Computed values

| Compound | Space group | System | Theory | Remark | Result |
|---|---|---|---|---|---|
| alpha-cristobalite SiO<sub>2</sub> (101) surface, single silanol coverage 4.9 /nm² | - | reaction O-AlMe(OiPr)* + O3 → O-Al(OiPr)(CH2-OOOH)* (oxidant's insertion; following O-H* + AlMe2(OiPr) → O-AlMe(OiPr)* + CH4; the grafted Al is bonded to one O and one OH of the surface), periodic surface cell, 1.63 nm² | HSE06-D3(BJ)//r2SCAN+rVV10 | not checked against measurements; one determinant describes ozone poorly | E<sub>a</sub> (relative to the adsorbed state) 0.52 eV; E<sub>TS</sub> relative to separated reactants 0.24 eV; barrier for the reverse reaction 2.09 eV; energetic span of the reaction path (largest rise from any state to a later one) 0.52 eV |
| LuCl + Cl channel of gas-phase LuCl<sub>2</sub> dissociation | - | - | r2SCAN-D4//ωB97X-D3(BJ) | not checked against measurements | BDE at 0 K 4.86 eV |
| SiH<sub>2</sub>Cl* → SiH<sub>2</sub>* + Cl* on Mo(110) | - | - | harmonic transition-state theory on r2SCAN+rVV10//rev-vdW-DF2 | the same calculation in rev-vdW-DF2 missed its lab check on barriers; the saddle is mainly another motion than the bond's breaking | base-10 logarithm of the forward reaction rate constant in s⁻¹ at 200 °C 6.3; base-10 logarithm of the forward reaction rate constant in s⁻¹ at 300 °C 7.4; base-10 logarithm of the forward reaction rate constant in s⁻¹ at 400 °C 8.1; log10 of the reverse rate coefficient in s⁻¹ per surface site at 300 °C, for unit coverages of the reacting species -1.3 |
| RuO<sub>3</sub>(OH)(ads) → RuO<sub>3</sub>(ads) + OH(ads) on RuAl(100) with Al termination | - | - | rev-vdW-DF2 | - | Ru-O separation at the saddle point for the dissociating bond 3.04 Å; ν‡ (magnitude of the imaginary frequency, fixed slab) 114 cm⁻¹; Bader charge on the adsorbate in the transition state (net) -3.37 e; ZPE correction to the forward barrier -0.03 eV |
| IGZO (InGaZnO<sub>4</sub>) | P2/m, #10 | pair made of a Si-on-Ga substitution and an In vacancy defect, Ga and Zn ordered in rows, charge -1, spin 1/2, on the In site with 6 O at a mean 2.19 Å, about C1 symmetry, nucleus: Ga with 5 O at 1.87 to 2.15 Å, 4.79 Å from the atom with the most spin | r2SCAN on HSE06 geometries | the isotropic part lacks core polarization; in a test radical the isotropic part was over 25% off the all-electron value | A<sub>iso</sub>(⁶⁹Ga) -8.67 MHz; anisotropic part (A∥ − a<sub>iso</sub>)/2 of the ⁶⁹Ga hyperfine interaction 0.32 MHz |
| wurtzite AlN | P63mc | Ge on Al's site, charge 0, spin 1/2, about Cs symmetry, nucleus: Al with 4 N at 1.86 to 1.90 Å, 3.17 Å from the atom with the most spin, mean of 2 alike | HSE06 hybrid DFT | this charge is never the stable one | ²⁷Al quadrupolar coupling constant 2.05 MHz; nuclear quadrupole coupling asymmetry η 0.72; Voronoi atomic spin population ρ 0.009 electrons; net s-electron spin within the atom's projector augmented-wave sphere 0.001 electrons; p-orbital spin population in the atom's PAW sphere 0.002 electrons; d-projected spin magnetization within the atom's PAW sphere 0.002 electrons |
| Si<sub>0.5</sub>Ge<sub>0.5</sub>(100)-(2×1) bearing one H on each dimer atom, following adsorption of 2.4 HF per square nanometre | - | removal of one surface atom as SiF3(g), 1.23 nm^2 surface supercell | rev-vdW-DF2//r2SCAN+rVV10 | not checked against measurements; a rebuilt layer, which a real surface needn't reach; an upper bound; one random arrangement of the alloy | lowest removal energy found among the sites, with any ligands supplied by the surface 2.97 eV |
| Si dangling bond with two N and one O back bonds near the Si(001)/Si<sub>4</sub>O<sub>5</sub>N<sub>2</sub> interface | - | 4.1 Å into the amorphous Si4O5N2 from interface 1, total charge 0, reaction: Si-H + HF → Si-F + H2 | r2SCAN+rVV10 | one path at one site in one model; an end point may not be fully relaxed; more than one step, with one saddle converged; not checked against measurements | transition state (TS) energy with the non-interacting neutral passivated defect and HF gas molecule as the reference 0.52 eV |
| amorphous In-Ga-Zn oxide (In:Ga:Zn = 5:1:6) | - | Zn atom (bonded to 4 O at 1.99 to 2.05 Å), defect-free, quenched sample 4 | r2SCAN meta-GGA | such values missed their lab check; a learned potential made the glass | ⁶⁷Zn C_Q 15.7 MHz; asymmetry parameter of the nuclear quadrupole interaction 0.48 |
| silicon (Si) | - | pair made of a C substitutional and a Zn substitutional, spin magnetic moments of 2 and 1 μB in charge states 0 and -1, respectively | DD-r2SCAN | the spin is unsure | generalised configuration coordinate offset ΔQ between the 0 and -1 charge states 1.40 amu^½ Å; maximum atomic displacement between charge states 0 and -1 0.09 Å |
| H2 adsorbed on Ru(0001) precovered with 1.3 dmpd per nm² | - | 1.59 nm² cell, dmpd: 2,4-dimethylpentadienyl | RPBE//rev-vdW-DF2 | the same calculation in rev-vdW-DF2 missed its lab check on clean surfaces; it may split as it lands; the clean surface's cell may differ in width | coverage-induced change in adsorption energy from the clean surface (positive if weaker) -0.02 eV |
| reaction of HF with SiF<sub>3</sub>–SnH<sub>3</sub> (model compound for SiGeSn) that cleaves the Si–Sn linkage in aqueous solution | - | extra explicit waters: 3, etchant: 1 M, mechanism: associative | ωB97M-V/SMD//B3LYP-D4 | this method missed its lab check; in ωB97M-V/SMD it lies below a neighboring minimum, so is no barrier from that side | G<sub>rel</sub> of the 4th TS (H transfer, 25 °C, zero at separated reactants) 36.3 kJ/mol |
| bare W(110) | - | reaction AlEt3 → C6H14Al* + H* (by C-H scission; AlEt3 = triethylaluminium) at a full inhibitor layer of (dimethylamino)trimethylsilane (bound by SiMe3(NMe2) → SiC5H14N* + ½ H2; 2.0 per nm²), 1.48 nm² cell, gas at 10 Pa | transition-state theory on rev-vdW-DF2//r2SCAN+rVV10 | not checked against measurements; assumes that the H is carried off; from a constrained structure, not a true saddle; the top may be a constrained point on the way into the layer; with estimated vibrations | base-10 logarithm of the per-site net rate in s⁻¹ at 150 °C, assuming no competing reactions -5.7; base-10 logarithm of the per-site net rate in s⁻¹ at 250 °C, assuming no competing reactions -4.9; base-10 logarithm of the per-site net rate in s⁻¹ at 350 °C, assuming no competing reactions -4.3 |
| free-standing ZrO<sub>2</sub> slab (parent phase: monoclinic P21/c, orientation: (-111), cation layers: 2) | - | 4 H<sub>2</sub>O(ads) per side per cell, cell area 44 Å² | HSE06 on r2SCAN+rVV10 geometries | not checked against measurements; some molecules are loosely bound and turn easily; sensitive to the arrangement of H; the k-mesh can miss a band edge | E<sub>vac</sub> − E<sub>VBM</sub> averaged over both surfaces 6.34 eV; electron affinity averaged over both surfaces 0.74 eV; theoretical band-gap energy (counting any surface states) 5.6 eV |
| CH<sub>3</sub>I* → CH<sub>3</sub>* + I* on the Si-terminated NiSi<sub>2</sub>(111) surface | - | - | harmonic transition-state theory on optB88-vdW//rev-vdW-DF2 | the same calculation in rev-vdW-DF2 missed its lab check on barriers | base-10 logarithm of the forward reaction rate constant in s⁻¹ at 200 °C 6.0; base-10 logarithm of the forward reaction rate constant in s⁻¹ at 300 °C 7.0; base-10 logarithm of the forward reaction rate constant in s⁻¹ at 400 °C 7.8; log10 of the reverse rate coefficient in s⁻¹ per surface site at 300 °C, for unit coverages of the reacting species -8.9; log10 of the reactive sticking coefficient at 300 °C -4.4 |
| hydroxylated monoclinic HfO2(-111), with 2.3 terminal OH and 2.3 bridging OH per nm² | - | surface O atom (bonded to 2 H and Hf; donating an H bond to Cl; 0.4 Å above the adsorbate-free surface's top heavy atom) beside intact adsorbed TaCl5, coverage 0.76 per nm² | HSE06 ΔSCF on r2SCAN+rVV10 geometries | its lab check passed, but had no case like this; a bond of the surface opens | O 1s BE (vs. E<sub>vac</sub> of the adsorbate-free surface, one-point calibration to experiment) 538.88 eV; O 1s binding energy shift relative to the substrate peak 3.68 eV |
| the gas-phase reaction Nb(OEt)5 + SiH4 → NbH(OEt)4 + SiH3(OEt) | - | - | transition-state theory on PBE0-D3(BJ) | not checked against measurements; the saddle lies below the separated products; a lower saddle may have been missed | log10 of the rate per molecule in s⁻¹ at a co-reactant partial pressure of 100 Pa and 200 °C -0.8; log10 of the rate per molecule in s⁻¹ at a co-reactant partial pressure of 100 Pa and 300 °C -0.4; log10 of the rate per molecule in s⁻¹ at a co-reactant partial pressure of 100 Pa and 400 °C -0.1 |
| RuH<sub>2</sub>(PF<sub>3</sub>)<sub>4</sub>* ⟶ RuH(PF<sub>3</sub>)<sub>4</sub>* + H* dissociation on the mixed Ru/Si-terminated (110) facet of RuSi (CsCl type) | - | - | optB88-vdW//rev-vdW-DF2 | this method puts whole depositions too far uphill | energy change of the surface reaction, each species adsorbed on its own -0.15 eV |
| the reaction Cu(hfac)(cod)* → Cu(CF3C(O)CC(CF3)O)(cod)* + H* on Cu(111) | - | cod: 1,5-cyclooctadiene, hfac: hexafluoroacetylacetonate | harmonic transition-state theory on RPBE//rev-vdW-DF2 | only an estimate, as no saddle converged | log10 of the reverse rate coefficient in s⁻¹ per surface site at 300 °C, for unit coverages of the reacting species 4.7; log10 of the reactive sticking coefficient at 300 °C -28.7 |
| gas-phase reaction AlCl3 + H2O2 → Al(OOH)Cl2 + HCl | - | - | PBE0-D3(BJ)//ωB97X-D3(BJ) | - | molar reaction enthalpy Δ<sub>r</sub>H at T = 298 K 9.5 kJ/mol |
| silicon oxidation by aqueous Br<sub>2</sub> in the cluster approximation (Si-Si bond of Si(OH)<sub>3</sub>-SiH<sub>3</sub>) | - | 3 extra explicit waters, c(etchant) = 1 mol/L, oxidation in one step | ωB97M-V/SMD//B3LYP-D4 | this method missed its lab check | gas-phase electronic contribution to ΔG‡ at 25 °C -2.0 kJ/mol; continuum solvation component of the Gibbs free energy barrier at 25 °C 21.9 kJ/mol; ZPE part of the Gibbs barrier (25 °C) 7.5 kJ/mol; thermal enthalpy contribution to ΔG‡ at 25 °C -1.0 kJ/mol; entropic barrier −TΔS‡ at 25 °C 56.3 kJ/mol |
| S-covered Ni(111) at a coverage of 1.6 S atoms/nm², starting from the clean surface | - | 0.62 nm^2 surface supercell | r2SCAN+rVV10 | from a provisional projection; its electronic state is in doubt | ICOHP_avg(S–Ni) for fcc-hollow S adatoms each bound to 3 Ni -2.81 eV; mean ICOBI per S–Ni bond for S adsorbed in an fcc hollow and coordinated to 3 Ni 0.45 |
| isolated neutral La–La atom pair | - | zero of energy at infinitely separated atoms, lowest electronic state obtained | scalar-relativistic r2SCAN | not checked against measurements | interaction energy at a separation of 0.8 Å 777.8 eV; interaction energy at a separation of 0.9 Å 493.6 eV; interaction energy at a separation of 1 Å 326.2 eV; interaction energy at a separation of 1.1 Å 223.4 eV |
| initially bare TiN(100), then modified (N replaced by 3 Cl: 2.8 per nm²) | - | recoil ejection of Cl from the surface, Cl recoil perpendicular to and away from the surface, outermost site, 2 Cl–Ti surface bonds, cell area 0.71 nm², 0 K | r2SCAN meta-GGA | not checked against measurements | energy required to fully detach neutral Cl without re-optimisation of any atomic positions 4.93 eV |
| gaseous TiCl(NH2)2 | - | name: diamidochlorotitanium | CCSD(T)//ωB97X-D3(BJ) | not checked against measurements | adiabatic ionisation energy 7.17 eV |
| gas-phase dissociation 1-C4F8 → CF2CFCF2CF2 + F | - | parent molecule: octafluoro-1-butene | r2SCAN-D4//ωB97X-D3(BJ) | not checked against measurements | BDE at 0 K 5.20 eV |
| gas-phase dissociative ionization e⁻ + Cu(thd) → Cu⁺ + thd + 2 e⁻ | - | thd: 2,2,6,6-tetramethyl-3,5-heptanedionato | ωB97M-V//ωB97X-D3(BJ) | not checked against measurements | 0 K thermochemical limit for the reaction 11.16 eV |
| Zr<sub>6</sub>CoAs<sub>2</sub> | P-62m, #189 | geometry optimized at the r²SCAN level | PBEsol + Boltzmann transport with a constant mean free path | the same calculation in r2SCAN missed its lab check; so anisotropic that a polycrystal's value can lie far from the mean | 295 K ordinary Hall coeff. (low field, B along a, − for electrons, + for holes) -0.067 ×10⁻¹⁰ m³/C; ordinary Hall resistivity per unit field ρ<sub>H</sub>/B at 295 K for weak B along c (negative for electron-like conduction) 7.91 ×10⁻¹⁰ m³/C; ordinary Hall effect (OHE) coefficient averaged over orientations at 295 K (weak field, negative for electrons) 2.59 ×10⁻¹⁰ m³/C |
| β-silicon carbide | - | C interstitial, most stable geometry for each charge state | r2SCAN meta-GGA | not checked against measurements | relaxation volume (charge state +2, electron reservoir at the VBM) 11.5 Å^3; charge-state +2 relaxation volume, Fermi level pinned to the conduction band edge 10.6 Å^3; lower bound over defect orientations of the formation energy change per unit tensile biaxial strain in the (001) plane, charge +2, Fermi level at VBM -257 meV/%; maximum dE_f/dε over defect orientations for biaxial tensile strain in the (001) plane, q = +2, E<sub>F</sub> at the VBM -144 meV/%; dE_f/dε for uniaxial stress ∥ [110] (ε > 0 in tension, q = +2, E<sub>F</sub> = E<sub>VBM</sub>, min. over orientations) -136 meV/%; max. dE_f/dε over orientations (uniaxial stress ∥ [110], tensile ε > 0, q = +2, E<sub>F</sub> = E<sub>VBM</sub>) -77 meV/% |
| gas-phase reaction cyclo[C(CH3)CH2CH2CHCHCH] → cyclo[C(CH2)CH2CHCHCHCH] + H2 | - | - | r2SCAN-D4//PBE0-D3(BJ) | not checked against measurements | enthalpy change for the reaction at 298 K 113.9 kJ/mol |
| gas-phase ligand exchange GeCl4 + Al(N(CH3)2)3 → GeCl3N(CH3)2 + Al(N(CH3)2)2Cl | - | - | ωB97X-D3(BJ) | - | 298 K reaction entropy at 1 bar 32.5 J/(mol K); ΔZPVE from reactants to products 1.9 kJ/mol |
| adsorbate-free Ru(0001) against model SiOCH (methylated a-SiO<sub>2</sub>, 2.8 Si-bound CH<sub>3</sub> and 1.4 OH per square nanometre) | - | initial uptake of bis(acetylacetonato)dicarbonylruthenium after the inhibitor aniline (100 Pa; a layer with a one-molecule gap in each cell wherever it stays), precursor pressure at the surface 10 Pa | transition-state theory on r2SCAN+rVV10 (no better than guessing on published processes) | this method missed its lab check on sticking probabilities; first steps on ideal surfaces, not a film's selectivity; one patch of a glass that a learned potential made; the slab may have a lower form; this approach missed its lab check on selectivity; uptake on Ru(0001) may be too high; uptake on SiOCH is rough | lg of the substrate-to-substrate uptake rate ratio, Ru(0001) divided by SiOCH, T = 250 °C 10.6; lg of the substrate-to-substrate uptake rate ratio, Ru(0001) divided by SiOCH, T = 350 °C 10.0 |